With r2SCAN molecular dynamics, we obtain for a PKA on the O sublattice of magnesium oxide (space group Fm-3m) (bonded to 6 Mg, 184-atom cell at 0 K, kicked along [0.59 -0.85 -1], 46° from pointing at a bonded neighbour, on a line that passes 0.8 Å from the Mg atom 3.5 Å ahead) a highest kinetic energy reached by any atom except the primary knock-on atom after a recoil of 11.9 eV of 1.1 eV, a highest kinetic energy reached by any atom except the primary knock-on atom after a recoil of 14.3 eV of 1.6 eV, a highest kinetic energy reached by any atom except the primary knock-on atom after a recoil of 17.2 eV of 2.0 eV, a highest kinetic energy reached by any atom except the primary knock-on atom after a recoil of 20.6 eV of 2.4 eV, a highest kinetic energy reached by any atom except the primary knock-on atom after a recoil of 24.8 eV of 5.4 eV and a highest kinetic energy reached by any atom except the primary knock-on atom after a recoil of 29.7 eV of 8.9 eV.